Ga8P2As5Sb in Pm, silicon-for-gallium substitution (site 5 of 8), substituted fraction x = 1/16 / PET-MAD-S 1.6 (machine-learned potential) / substitution energy E_sub 0.86 eV
BaRhPtIn2 in P4/nmm / PET-OMat-S (machine-learned potential) / compression modulus 69 GPa
Hf7ZrC4S2O2 in Pm / vdW-DF2 (remark: doubtful: it includes the strain energy of another functional's geometry) / ΔEf -1.59 eV atom⁻¹
Li2CoSnS4 in Pc, Na substituting for Li (site 2 of 2), 1 in 8 / r²SCAN / net μ_spin per cell 12 μB / max. atomic spin moment ms 2.422 μB
IrRhZnAl in F-43m, (110) facet, slab thickness = 10.5 Å / HSE06 (remark: doubtful: it includes the strain energy of another functional's geometry) / γ_surf 2.24 J m-2
Sc2S3 in Fddd, (010) surface, 5.1 Å film / vdW-DF3-opt1 / CBM depth below vacuum 4.23 eV
ZrNi2Al5 in I4/mmm / HSE06 / electronic density of states near the Fermi level (within about 0.2 eV) 0.235 states/eV per atom
Mg4Au2In in R-3m, (10-11) facet, slab thickness = 11.9 Å / r²SCAN / calculated band gap 0.00 eV
Heusler YAu2In in Fm-3m, (110) facet, slab thickness = 7.3 Å / PBEsol / electronic density of states near the Fermi level (within about 0.2 eV) 0.468 states/eV per atom
TiMoC in R3m, niobium-for-molybdenum substitution (site 2 of 2), substituted fraction x = 1/8 / r²SCAN / substitution energy E_sub -0.32 eV
NiAs-type aluminum phosphide in P6_3/mmc / optB86b-vdW / electronic density of states near the Fermi level (within about 0.4 eV) 0.185 states/eV per atom
Co2CuPtNi3 in P-1 / PBEsol / volume per atom 11.3 Å³/atom
Ti2WAl in Fm-3m, Hf substituting for Ti, 1 in 16 / optB88-vdW (remark: doubtful: it includes the strain energy of another functional's geometry) / substitution energy E_sub 0.36 eV
YScGa2N4 in P2/m, neutral fluorine interstitial, 32-site supercell, all Δμ = 0 relative to the elemental phases / BLYP (remark: doubtful: it includes the strain energy of another functional's geometry) / formation enthalpy 0.28 eV
HfSn2Se6 in P-3m1, neutral vacancy on the selenium sublattice (site 3 of 3), 36-site supercell, all Δμ = 0 relative to the elemental phases / r²SCAN+D3(BJ)-ATM (remark: doubtful: it includes the strain energy of another functional's geometry) / formation enthalpy 1.61 eV
Cu2HgSiSe2Te2 in Fmm2, (110) facet, slab thickness = 8.9 Å / HISS / calculated band gap 0.00 eV
LaIr2Zn2B in P4/mmm, neutral zinc-on-boron antisite, 24-site supercell, all Δμ = 0 relative to the elemental phases / HSE06 (remark: doubtful: it includes the strain energy of another functional's geometry) / formation enthalpy 2.42 eV
Y2PdAs2 in P63mc, (11-20) surface, 6.4 Å film / rMS-RPBEl (remark: doubtful: the gap is so narrow that the bands may be crossed or inverted) / calculated smallest direct gap 0.142 eV
BaCuSe2, (001) surface slab, slab thickness of about 9 Å, indexed in the ordered cell, Se atoms nearest the surface replaced with Te / HSE06 / work function φ 5.73 eV
1T-palladium diselenide, neutral vacancy on the palladium sublattice, selenium-rich, 27 atoms/cell / WC (remark: doubtful: it includes the strain energy of another functional's geometry) / formation enthalpy 1.35 eV
Sc3Pd2 in R-3, neutral vacancy on the palladium sublattice, scandium-rich, 30 atoms/cell / OFR2 (remark: doubtful: it includes the strain energy of another functional's geometry) / formation enthalpy 0.57 eV
MgCd3Zn2Se6 in P3m1 / MN15 / calculated largest gap near EF 2.968 eV / calculated energy separation between the highest filled and lowest empty states 2.968 eV
σ-nickel pyrophosphate / PBEsol (remark: not the ground state) / ΔEf -1.67 eV atom⁻¹
Fe2Co3Ge in P-3m1 / PBEsol / a 3.973 Å / unit-cell parameter c 4.903 Å / crystal density 8.948 g/cm3 / average nearest-neighbor distance 2.426 Å / minimum distance between any two atoms 2.425 Å